| Crystal | Symmetry | Case | Theory | Remark | Volume per atom [Å³ per atom] |
|---|---|---|---|---|---|
| MgPd2Pt | P4/mmm | -2% biaxial strain parallel to (001) | optPBE-vdW | - | 15.5 |
| InO4W | Cmmm | +2% biaxial strain parallel to (001) | PET-MAD-S 1.6 (machine-learned potential) | - | 12.2 |
| S2SeZn3 | Cmc2_1 | - | DFT-HSE06 | - | 21.0 |
| AlY3Zn2 | P4/mmm | - | DFT-HSE06 | - | 23.2 |
| C2Nb2Ta | Immm | - | SOGGA | - | 12.7 |
| HfSbTi | I4mm | - | r2SCAN+SOC | - | 20.0 |
| HfMoO6Ta2 | R3 | - | DFT-PBEsol | doubtful | 11.5 |
| Sr2Li2SiGe | P4mm | - | DFT-PBEsol | - | 23.7 |